Calculated properties

* unsupported (100) nanosheet comprising 6 cationic layers of orthorhombic Pbcn-Hf0.5Zr0.5O2, indexed on a 4.9 × 5.7 × 5.2 Å cell, Hf and Zr in alternate planes, with 1 H2O taken up on each face per 30 Å² cell: r²SCAN on r²SCAN+rVV10 geometries (remark: not checked against measurements) energy relative to the bulk monoclinic (P21/c) phase and free H2O at 0 K 392.6 meV per cation, energy of the crystal that it was cut from relative to the bulk monoclinic (P21/c) phase 107.4 meV per cation
* substrate-free HfO2 film 8 cation layers thick, cut parallel to the (110) plane of the tetragonal P42/nmc crystal, indexed on a 3.6 × 3.6 × 5.2 Å cell, with 2 H2O taken up on each face per 26 Å² cell: one-shot HSE06 on r²SCAN+rVV10 orbitals and geometries (remark: not checked against measurements; it may have no barrier to the lower form; only metastable) energy relative to the bulk monoclinic (P21/c) phase and free H2O at 0 K 127.6 meV per cation
* substrate-free ZrO2 film 5 cation layers thick, cut parallel to the (101) plane of the tetragonal P42/nmc crystal, indexed on a 3.6 × 3.6 × 5.2 Å cell, with 2 H2O taken up on each face per 45 Å² cell: LDA on r²SCAN+rVV10 geometries (remark: not checked against measurements) energy relative to the bulk monoclinic (P21/c) phase and free H2O at 0 K 144.4 meV per cation, energy of the crystal that it was cut from relative to the bulk monoclinic (P21/c) phase 54.7 meV per cation